Computed values

Zn₈TcSi₇Sb₁₆ (No. 82) / GGA-PBEsol / mass density 5.31 g/cc / formation energy with respect to competing phases 171 meV per atom / density of states at the Fermi energy 0.13 per eV per atom
RhGd (No. 221) / r²SCAN / mass density 10.55 g/cc / formation energy with respect to competing phases -44 meV per atom / cohesive energy 5.51 eV/atom / density of states at the Fermi energy 0.41 per eV per atom
Ni₄₀Si₁₆O (No. 12), ISPIN = 1 / r²SCAN / mass density 7.60 g/cc / cohesive energy 5.04 eV/atom / density of states at the Fermi energy 0.50 per eV per atom
Cs2MgSnTe4 (I-42m) / r²SCAN+rVV10 / mass density 4.93 g/cc / formation energy with respect to competing phases -18 meV per atom / cohesive energy 3.06 eV/atom
Ni₅V₄ (No. 139) / r²SCAN / mass density 7.91 g/cc / formation energy with respect to competing phases 85 meV per atom / cohesive energy 4.79 eV/atom / density of states at the Fermi energy 0.98 per eV per atom
GaMgLuS₄ (No. 74) / r²SCAN / mass density 4.36 g/cc / formation energy with respect to competing phases 119 meV per atom / cohesive energy 4.46 eV/atom
PtCuPS₂ (No. 36) / r²SCAN / mass density 7.08 g/cc / formation energy with respect to competing phases -45 meV per atom / cohesive energy 4.32 eV/atom
Mo₂V₂C₃ (No. 12) / GGA-PBEsol / mass density 7.54 g/cc / formation energy with respect to competing phases 54 meV per atom / density of states at the Fermi energy 0.51 per eV per atom
neodymium hexaboride (No. 221) / r²SCAN / mass density 4.93 g/cc / formation energy with respect to competing phases -94 meV per atom / density of states at the Fermi energy 0.10 per eV per atom [observed: density = 4.95 g/cm³]
ZnCaGe (No. 194) / r²SCAN / mass density 4.56 g/cc / cohesive energy 3.10 eV/atom / density of states at the Fermi energy 0.096 per eV per atom
NiNaAsO₄ (No. 148) / r²SCAN / mass density 3.94 g/cc / formation energy with respect to competing phases -10 meV per atom / cohesive energy 4.40 eV/atom
VTaO₄ (No. 109) / r²SCAN+U / mass density 7.38 g/cc / formation energy with respect to competing phases -46 meV per atom